DFT results

PBEsol on HSE06 geometries gives an Au(Zr) center in monoclinic zirconia (P21/c) (charge +2, spin 1/2, about C1 symmetry, nucleus: O with 1 Au at 2.07 Å and 3 Zr at 2.25 to 2.61 Å, 2.56 Å from the atom with the most spin) an isotropic ¹⁷O hyperfine coupling a of -7.82 MHz, an axial ¹⁷O hyperfine coupling b (A∥ = a + 2b) of -11.6 MHz, a quadrupole coupling eQVzz/h of ¹⁷O of -7.56 MHz and a net spin on the atom (in its Voronoi cell) of 0.075 electrons.
DFT-LDA predicts that polar orthorhombic (Pca21) Hf0.75Zr0.25O2 with Ca on 6.25% of the cation sites and compensating vacancies on 3.12% of the O sites (stress-free, one Hf23Zr7Ca2O62 SQS, homogeneous ferroelectric reversal along the tetragonal-mediated path) (remark: not checked against measurements; the tetragonal structure is distorted) has a switching barrier of 48.8 meV per formula unit, an energy of the reversed state relative to the start, with the dopants left in place of 36.8 meV per formula unit and a spontaneous polarization (half the charge switched along c) of 46.9 μC/cm².
DFT (PBEsol) predicts that the Σ3 (111)[1-10] symmetric tilt grain boundary in fluorite CoSi2 (pulled along its normal at 0 K with the lateral lattice held, 30-site bicrystal 3.8 Å across at its narrowest with boundaries 15 Å apart, 450 eV cutoff) (remark: not checked against measurements; a lower structure of the boundary may exist; the cell has a further fault beside this boundary; usually a few % past an instability) has an ideal tensile strength (the highest normal stress) of 29.1 GPa.
DFT (r2SCAN) gives the (V(Se) + H(i)) complex in sphalerite zinc selenide (charge -1, C2v symmetry, atom: the defect's H, with 2 Zn as neighbours) (remark: the cell may be too small) a single-atom (Einstein) wavenumber (stiffest axis, with all other atoms held) of 1394 cm-1, a single-atom (Einstein) wavenumber (middle axis, with all other atoms held) of 668 cm-1 and a single-atom (Einstein) wavenumber (softest axis, with all other atoms held) of 578 cm-1.
LAK on r2SCAN geometries predicts that an O atom (of a hydroxyl; neighbours Ga at 1.83 Å (which has 4 O), Zn at 1.97 Å (5 O); H at 1.002 Å; 1.0 Å from the defect) at interstitial H (charge -1; as a hydroxyl; nearest metals Ga at 2.4 Å, Zn at 2.4 Å, In at 2.5 Å, In at 2.8 Å and Ga at 3.3 Å) in a-InGaZnO4 obtained at a quenching rate of 3 K ps⁻¹ (remark: such values missed their lab check; a learned potential made the glass; it may ionize in a larger cell; metals trap two of the electrons, and in HSE06 such forms are almost never as stable as charge +1; includes a lasting rearrangement of the glass) has a quadrupole coupling C_Q of ¹⁷O of 5.74 MHz and a field-gradient asymmetry η of 0.68.
DFT (r2SCAN) gives Li on Zn's site next to Si on Zn's site in wurtzite ZnO (P63mc) (charge +1, Cs symmetry, atom: the defect's Li, with 4 O as neighbours) (remark: further local modes may be missing) an on-site force constant (stiffest axis, with all other atoms held) of 5.97 eV/Å², an on-site force constant (middle axis, with all other atoms held) of 5.38 eV/Å² and an on-site force constant (softest axis, with all other atoms held) of 2.95 eV/Å².
r2SCAN+rVV10 on rescaled r2SCAN geometries gives diffusion of interstitial Cl in molybdenum mononitride (Pnma) (resting state: Cl_N + kicked-out N) (remark: not checked against measurements; the small cell strains the interstitial, raising its energy; the small cell strains the saddle, raising its energy; an unconverged hop may be higher; a lower path may have been missed) a migration barrier for diffusion along [010] (without zero-point energy) of 5.01 eV and a migration barrier for diffusion along [010] (with zero-point energy from r2SCAN) of 5.00 eV.
r2SCAN with half a core hole predicts that an O atom (of a hydroxyl; neighbours Zn at 2.08 Å (which has 4 O), In at 2.15 Å (6 O), In at 2.32 Å (6 O); H at 0.999 Å; 1.0 Å from the defect) at interstitial H (charge +1; as a hydroxyl; nearest metals In at 2.5 Å, Zn at 2.5 Å, Zn at 2.8 Å, In at 2.9 Å and In at 3.0 Å) in amorphous phase of In-Ga-Zn-O with 3:2:1 cation stoichiometry (remark: such values missed their lab check; a learned potential made the glass) has a shift of the onset of the O K-edge absorption (relative to the same atom without the defect) of 1.75 eV and a shift of the centroid of the O K-edge absorption (relative to the same atom without the defect) of 1.46 eV.
harmonic transition-state theory on optB88-vdW//rev-vdW-DF2 predicts that the loss of one O atom from adsorbed HCOOH to the Rh(111) surface, leaving CHOH* and O*, at a PF3 precoverage of 3.0 per nm² (surface cell area 1.01 nm²) (remark: the same calculation in rev-vdW-DF2 missed its lab check on clean surfaces' barriers; the barrier may be too high, as the path starts above the reactants' lowest state) has a log10 of the forward rate constant in s⁻¹ (200 °C) of 1.2, a log10 of the forward rate constant in s⁻¹ (300 °C) of 3.1 and a log10 of the forward rate constant in s⁻¹ (400 °C) of 4.4.
HSE06 ΔSCF on r2SCAN+rVV10 geometries gives a Cl atom (in Cl3Si; bonded to Si; one of 2 alike) of reacted SiCl4 (split into Cl3Si (on Hf and O) and Cl (on Hf)) on bare monoclinic-phase HfO2 (001) substrate (surface concentration Γ = 0.95 nm⁻²) (remark: not checked against measurements; the surface is metastable, as it has a lower form; includes a rearrangement of the slab; other products may be lower) a core-level Cl 2p3/2 binding-energy shift (relative to Cl bonded to Si in gaseous SiCl4) of -0.68 eV.
r2SCAN+rVV10 gives the reaction 1/2 Cl2(g) → Cl(surface) on Cl-covered In0.5Ga0.5As(110) at a coverage of 11.0 Cl atoms/nm², starting from the clean surface (1.46 nm² surface cell) (remark: this method missed its lab check on metals; a rebuilt layer, which a real surface needn't reach; the alloy is an ordered stand-in) a mean reaction energy (from zero up to this coverage) of -1.72 eV and a mean reaction energy (from 8.2 per nm² up to this coverage) of -1.39 eV.
r2SCAN+rVV10 gives perovskite PbTiO3 ((110) film at 0% biaxial strain, space group P1) (remark: not checked against measurements) a mean bond length of Pb of 2.659 Å, a shortest bond of Pb of 2.486 Å, an effective coordination number of Pb of 8.5, a largest displacement of Pb from its ideal site of 0.45 Å, a mean bond length of Ti of 1.925 Å and a shortest bond of Ti of 1.775 Å.
hybrid DFT (HSE06) gives H_i near the o-Hf0.5Zr0.5O2(100)/a-Al2O3 interface (site in a-Al2O3 at 3.6 Å from interface no. 1, bound to 1 O in the +1 state and to 2 Al in the -1 state) (remark: one site in one model; one charge is only metastable; includes a wider rearrangement of the stack; this method missed its lab check; includes rebonding) a vertical level above valence band of orthorhombic Hf0.5Zr0.5O2 (charge 0 to +1) of 0.65 eV, a relaxation energy after the vertical transition (charge 0 to +1) of 5.01 eV and a mass-weighted displacement ΔQ between the charge states (+1/0) of 12.1 amu^½ Å.
PBEsol on HSE06 geometries predicts that the (C(Si) + Li(i)) complex in low quartz (silica) (charge 0, spin 1/2, about C1 symmetry, nucleus: C with 3 O at 1.32 to 1.40 Å, part of the defect and with the most spin) has an isotropic ¹³C hyperfine coupling a of 421 MHz, an axial ¹³C hyperfine coupling b (A∥ = a + 2b) of 65.9 MHz and a net spin on the atom (in its Voronoi cell) of 0.630 electrons.
HSE06-D3(BJ) on r2SCAN+rVV10 geometries gives an antiparallel bilayer of CdI2-type ZnCl2 sliding from AbC AcB to AbC BaC stacking (stacking sequence read from the bottom up, capital letters denote anions) (remark: not checked against measurements) a change in the electrostatic potential step (vacuum above minus below) of 5.2 mV and a switchable 2D polarization (half the magnitude of the change in the vertical dipole per area) of 0.023 pC/m.
DD-r2SCAN predicts that La on Zr's site next to a vacancy of O in HfZrO4 (Pc) (on the O site with 1 Hf + 2 Zr neighbours at a mean 2.11 Å, net spin 1 μB at charge 0 and 0 μB at charge -1) (remark: such values missed their lab check) has a vertical emission energy if radiative (electron capture at charge 0) of 0.51 eV and a vertical photoionization energy (electron release from charge -1) of 2.20 eV.
r2SCAN+rVV10 predicts that the band of the C-H stretch of CH3 bonded to N (the 3rd highest in wavenumber of 3 such; one mode per cell) at the reacting site after the step SiMe3* → SiMe2* + Me* (earlier: SiMe3(NMe2) dissociates at its bond to NMe2) on clean (0001) surface of ruthenium (cell area 1.0 nm²) (remark: such values missed their lab check in r2SCAN+rVV10; the product may have lower forms) has a harmonic wavenumber of 2790 cm-1, an anharmonic wavenumber (Morse estimate) of 2623 cm-1 and a harmonic wavenumber with D in place of H of 2028 cm-1.
PBEsol on r2SCAN geometries predicts that an excess Mg atom in non-crystalline Zn2SiO4 (energetically preferred site of each cell, arithmetic mean over cells) (remark: not checked against measurements; a learned potential made the glass; charge or spin leaves the guest in some cells; a charge between them is left out, as it didn't stay on the guest) has a transition level above valence band (+2/0) of 2.01 eV.
r2SCAN ΔSCF on HSE06 geometries gives a Si atom (bonded to 3 Si at 2.31 to 2.33 Å and 1 Sb at 2.54 Å; bonded to the added Sb; 2.1 Å into the Si from the Si/SiO2 interface at the channel's upper face) at a Si dangling bond (backed by two Si and one O) with Sb in place of the Si (charge 0; 0.3 Å into the Si from the Si/SiO2 interface at the channel's upper face) in a stack of HfO2/SiO2/Si(001) (remark: atoms' shifts narrowly missed their lab check; one small model of the interface; the frozen core made Si's shifts 12% too large in test molecules) a core-level Si 2p binding-energy shift (relative to the mean line inside the Si without the defect) of -0.34 eV.
r2SCAN+rVV10 predicts that the reaction CH3* + H* → CH2* + H2(g) (elimination from an adsorbed fragment; the group's H leaves with the other site's H) at two neighbouring atoms of a step's edge (C-CH3 and C-H) on H-covered 4H-SiC(0001) with bilayer steps, apart from the reacting sites (2.62 nm² surface cell) (remark: not checked against measurements) has a reaction energy (to the separated products) of 3.92 eV, a reaction energy (to the adsorbed products, before desorption) of 3.84 eV and a desorption energy of the gaseous product of 0.08 eV.
transition-state theory on rev-vdW-DF2//r2SCAN+rVV10 gives the etch step (*Ge)2GeF2 + HF(g) + H2O(g) → (*Ge)GeF3 + *GeH + H2O(g) (HF breaking the Ge-Ge back bond, with H2O as the proton's relay; once the site has reacted with 1 HF) on Ge(111) surface with each topmost Ge atom bonded to one H atom (1.25 nm² surface cell) (remark: r2SCAN+rVV10 missed its lab check on barriers; a lower path may exist) a log10 of the rate constant of crossing the barrier in s⁻¹ (from the adsorbed state, 25 °C) of -17.9, a log10 of the rate constant of crossing the barrier in s⁻¹ (from the adsorbed state, 250 °C) of -5.4 and a log10 of the rate constant of crossing the barrier in s⁻¹ (from the adsorbed state, 600 °C) of 1.3.
harmonic transition-state theory on RPBE//rev-vdW-DF2 predicts that the reaction cod* → cyclo[CH2CH2CHCHCH2CHCHCH]* + H* on Pt(111) (cod: 1,5-cyclooctadiene) has a log10 of the forward rate constant in s⁻¹ (200 °C) of 6.9, a log10 of the forward rate constant in s⁻¹ (300 °C) of 8.0, a log10 of the forward rate constant in s⁻¹ (400 °C) of 8.8, a log10 of the backward rate constant in s⁻¹ (300 °C, per site at unit coverages) of 5.9 and a log10 of the reaction probability per collision from the gas (300 °C) of -10.1.
rev-vdW-DF2 predicts that the reaction Al(CH3)2Cl* → Al(CH3)Cl* + CH3* on Al-terminated γ-TiAl(110) precovered with 4.4 N(CH3)2 per nm² (surface cell area 1.37 nm²) (remark: this method missed its lab check on clean surfaces' barriers; it binds differently on the clean surface) has an energy of the transition state less that on the clean surface, both relative to the gas of 1.80 eV.
HISS gives F occupying the oxygen site in amorphous 2:2:1 In-Ga-Zn oxide (site: O, original bonds: O–In 2.05 Å, O–In 2.13 Å, O–In 2.16 Å) (remark: a learned potential made the glass; not checked against measurements; one site in one model; includes a lasting rearrangement of the glass) a transition level below conduction band (+1/-1) of 0.04 eV.
DFT (r2SCAN) gives substitutional Nb on the Ta site in amorphous TaC (avg. over sites) (remark: a learned potential made the glass) a Bader charge of Nb of 1.38 e, a Bader volume of Nb of 13.6 Å³, a magnetic moment of Nb of 0 μB and a distance from Nb to its nearest atom of 2.19 Å.
optB88-vdW on rev-vdW-DF2 geometries predicts that an ordered monolayer of the carboxylic acid C9H18O2 (R-COOH → RCOO* + ½ H2, R = octyl) on bare NiAl(110) surface (molecular coverage 3.46 nm⁻², 2 per periodic cell) (remark: not checked against measurements; noisy by about 0.05 eV) has a work function of the uncoated surface of 4.88 eV.
DFT (r2SCAN) gives the (Hf(Y) + Zr(Y)) complex in bixbyite yttrium oxide (charge 0, on the Y site with 6 O at 2.25 to 2.33 Å, atom: O with 1 Hf at 2.02 Å and 2 Y at 2.24 to 2.31 Å, 2.0 Å from the defect) a Bader charge of O (ground state) of -1.40 e and a change in the Bader charge of O (from the perfect crystal) of 0.07 e.
HSE06-D3(BJ)//r2SCAN+rVV10 gives the etch step F(g) → F (on its neighbour Ge), with none of the surface's bonds parted (the first reaction of F• near the Ge-Ge back bond of (*Ge)(*Si)GeF2; once the site has reacted with 1 F2) on Si0.5Ge0.5(100)-(2×1), with one F on each dimer atom (near the site: one Ge atom starts bonded to Si at 2.37, Ge at 2.43, Ge at 2.44, Ge at 2.45 Å, 1.22 nm² cell) (remark: not checked against measurements; its electronic state is in doubt; one random arrangement of the alloy) a reaction energy (from the separated reactants to the product) of -2.25 eV.
rev-vdW-DF2 predicts that MoF5 adsorbed on Mo(110) precovered with 3.6 C2H5 per nm² (1.12 nm² cell) (remark: it may split as it lands) has a net Bader charge on the adsorbate of -1.77 e, a work function change on adsorption of 1.14 eV and a highest harmonic wavenumber of the adsorbate of 553 cm-1.
ωB97M-V/C-PCM//B3LYP-D4 gives the aqueous oxidation of the Ge-Si bond of GeH(SiH3)2-SiH3 (a cluster model of SiGe) by peracetic acid with HF (3 further explicit waters, etchant at 1 mol/L, its parts already together, one-step oxidation) (remark: this method missed its lab check; ωB97M-V's barriers for Ge and SiGe are far above those from measured etch rates) a Gibbs energy barrier at 25 °C (largest rise from the reactants or any minimum reached first) of 128.5 kJ/mol and a log10 of the Eyring rate per bond in s⁻¹ (25 °C, 1 mol/L of preassociated etchant) of -9.7.
rev-vdW-DF2 predicts that *Si3H8 decomposition to *SiH3SiH2 + *SiH3 over the Si-terminated (10-12) facet of TaSi2 already covered by 6.5 I adatoms per nm² (surface cell area 1.53 nm²) (remark: not checked against measurements; the surface itself rearranges; an adsorbed state may be short-lived; it may split as it lands; the layer rearranges into a higher form than its reference, and a lower one may exist; the search may have missed a lower arrangement of the layer) has a reaction energy (each species adsorbed separately) of 1.46 eV.
PBEsol ΔSCF on r2SCAN geometries gives the (Y(Al) + V(N)) complex in 2H-aluminum nitride (charge +3, atom: Y with 4 N at 2.14 to 2.83 Å, part of the defect) (remark: such values missed their lab check, which had only other elements) a core-level Y 3d binding-energy shift (relative to Y on Al's site at charge 0) of 2.58 eV.